Computed values

DFT-r2SCAN run on Rh2GaB2 (I4/mmm) finished: volume per atom = 11 A^3/atom
r²SCAN+rVV10 run on Y4CoAt5 (C2/m, monoclinic) finished: average Y Bader charge = 1.56 e, average Co Bader charge = -2.63 e, average At Bader charge = -0.72 e